Pd2 Si1 (space group P-62m, hexagonal), O bound to the Si vacancy, the lowest of the inequivalent Si sites, O next to 1 Si, host Si displaced off the lattice sites | PBEsol on rescaled r²SCAN geometries (remark: not checked against measurements) | Eb of interstitial O to the vacancy (no ZPE, Eb > 0 for attraction) 0.79 eV | O–vacancy binding energy (relative to interstitial O, positive for attraction, with r2SCAN ZPE correction) 0.80 eV
TaN (space group P-6m2), O trapped at a vacancy of N, O next to 6 Ta and 8 N | r²SCAN+rVV10 on rescaled r²SCAN geometries (remark: not checked against measurements) | Eb of interstitial O to the vacancy (no ZPE, Eb > 0 for attraction) 6.05 eV | O–vacancy binding energy (relative to interstitial O, positive for attraction, with r2SCAN ZPE correction) 6.10 eV
TiSi (space group Pnma), O trapped at a vacancy of Ti, O next to 1 Si and 2 Ti | r²SCAN+rVV10 on rescaled r²SCAN geometries (remark: not checked against measurements) | Eb of interstitial O to the vacancy (no ZPE, Eb > 0 for attraction) 1.03 eV | O–vacancy binding energy (relative to interstitial O, positive for attraction, with r2SCAN ZPE correction) 1.05 eV
W (space group Im-3m, cubic), vacancy-trapped oxygen, O coordinated by 5 W | RPBE on rescaled r²SCAN geometries (remark: not checked against measurements) | Eb of interstitial O to the vacancy (no ZPE, Eb > 0 for attraction) 3.06 eV | O–vacancy binding energy (relative to interstitial O, positive for attraction, with r2SCAN ZPE correction) 3.10 eV